Calculated properties

According to HISS, a •N≡Ga3 center near the interface of Si₃N₄ on GaN(1-100) (interface 2, 1.1 Å into the GaN, Fermi level at the valence-band maximum of GaN, relative to the H₂ molecule) (remark: one site in one model; not checked against measurements) has a defect formation energy at charge 0, measured from the H-passivated configuration of the site of 2.48 eV and a defect formation energy at charge -1, measured from the H-passivated configuration of the site of 4.51 eV.